Computed values

- Nb2MoIn (P4/mmm): r²SCAN imaginary part of the interband dielectric function at 3 eV 22, imaginary part of the interband dielectric function at 5 eV 14
- Hf4CN2 (C2/m): r²SCAN imaginary part of the interband dielectric function at 0.5 eV 28, imaginary part of the interband dielectric function at 0.75 eV 28, imaginary part of the interband dielectric function at 1 eV 24, imaginary part of the interband dielectric function at 1.25 eV 20, imaginary part of the interband dielectric function at 1.5 eV 16, imaginary part of the interband dielectric function at 2 eV 15
- SrAu4Ga4 (P4_2/nmc): r²SCAN imaginary part of the interband dielectric function at 0.5 eV 100, imaginary part of the interband dielectric function at 0.75 eV 74, imaginary part of the interband dielectric function at 1 eV 47, imaginary part of the interband dielectric function at 1.25 eV 33, imaginary part of the interband dielectric function at 1.5 eV 25, imaginary part of the interband dielectric function at 2 eV 20
- Sc4Rh2Pd (R-3m): r²SCAN imaginary part of the interband dielectric function at 0.5 eV 32, imaginary part of the interband dielectric function at 0.75 eV 29, imaginary part of the interband dielectric function at 1 eV 34, imaginary part of the interband dielectric function at 1.25 eV 29, imaginary part of the interband dielectric function at 1.5 eV 24, imaginary part of the interband dielectric function at 2 eV 15
- NbW2Mo8 (C2/m): r²SCAN imaginary part of the interband dielectric function at 3 eV 23, imaginary part of the interband dielectric function at 5 eV 24
- Ti2RuPd (P4/mmm): r²SCAN imaginary part of the interband dielectric function at 3 eV 20, imaginary part of the interband dielectric function at 5 eV 12
- SrLa2SnN (P4/mmm): r2SCAN+rVV10 imaginary part of the interband dielectric function at 3 eV 12, imaginary part of the interband dielectric function at 5 eV 7.4
- ScNbSb (Pnma): r²SCAN imaginary part of the interband dielectric function at 0.5 eV 28, imaginary part of the interband dielectric function at 0.75 eV 32, imaginary part of the interband dielectric function at 1 eV 29, imaginary part of the interband dielectric function at 1.25 eV 24, imaginary part of the interband dielectric function at 1.5 eV 21, imaginary part of the interband dielectric function at 2 eV 19
- Ba3Ru(CN)3 (P6_3/m): r²SCAN imaginary part of the interband dielectric function at 0.5 eV 0.01, imaginary part of the interband dielectric function at 0.75 eV 0.13, imaginary part of the interband dielectric function at 1 eV 0.57, imaginary part of the interband dielectric function at 1.25 eV 1.2, imaginary part of the interband dielectric function at 1.5 eV 2.7, imaginary part of the interband dielectric function at 2 eV 5.3
- SrMg3Ir2 (P6/mmm): r²SCAN imaginary part of the interband dielectric function at 3 eV 9.6, imaginary part of the interband dielectric function at 5 eV 3.9
- TaRuRhCu (F-43m): r²SCAN imaginary part of the interband dielectric function at 0.5 eV 76, imaginary part of the interband dielectric function at 0.75 eV 49, imaginary part of the interband dielectric function at 1 eV 13, imaginary part of the interband dielectric function at 1.25 eV 29, imaginary part of the interband dielectric function at 1.5 eV 32, imaginary part of the interband dielectric function at 2 eV 20
- Mg2Pt5CuB2 (P4/mbm): r²SCAN imaginary part of the interband dielectric function at 0.5 eV 76, imaginary part of the interband dielectric function at 0.75 eV 51, imaginary part of the interband dielectric function at 1 eV 43, imaginary part of the interband dielectric function at 1.25 eV 34, imaginary part of the interband dielectric function at 1.5 eV 23, imaginary part of the interband dielectric function at 2 eV 20